Simulation summary

HSE06 run on SrCo2Pb2 (I4/mmm), on the lattice of SrCo2Sn2 finished: calculated E_g = 0.00 eV
PBEsol+D3(BJ) run on CdTe, uniaxially strained by +4.5% along [110] finished: calculated E_g = 0.61 eV; vs experiment: unstrained CdTe (F-43m): band gap = 1.5 eV (bulk)
rVV10 run on monoclinic Bi3SbS3Te3 (Pm), uniaxially strained by -1.6% along [010] finished: calculated E_g = 0.36 eV
HSE06 run on Zr2Nb2CoIrSi4 (C222) finished: calculated E_g = 0.00 eV
B1WC run on tetragonal Cd2ZnSeTe2 (I-4m2), [001], [100] shear strain component = +1.2% (remark: doubtful: the k-mesh, or the interpolation on it, may be too coarse) finished: calculated E_g = 1.39 eV
HISS run on tetragonal CaScPt2Zn (I-4m2) finished: calculated E_g = 0.00 eV
r²SCAN run on Li2AgBiBr6 (R3), +3% biaxial strain in the (0001) plane finished: calculated E_g = 2.94 eV
HSE06 run on orthorhombic Zr5Si (Cmmm) finished: calculated E_g = 0.00 eV